Simulation summary

## α-cristobalite SiO2(101) with 4.9 single Si-OH groups per nm², etch step (*CH2)(*O)2SiF + HF(g) + NH3(g) → (*O)2SiF2 + *CH3 + NH3(g) (HF breaking the Si-C back bond, with NH3 as the proton's relay; CH2 in place of one of the site's O neighbours), 1.63 nm² supercell
transition-state theory on ωB97M-V//r2SCAN+rVV10 results
remark: r2SCAN+rVV10 missed its lab check on barriers
log10 of the first-order rate constant in s⁻¹ for reaction of the adsorbed reactant at 25 °C: -25.9
log10 of the first-order rate constant in s⁻¹ for reaction of the adsorbed reactant at 250 °C: -9.5
log10 of the first-order rate constant in s⁻¹ for reaction of the adsorbed reactant at 600 °C: -0.8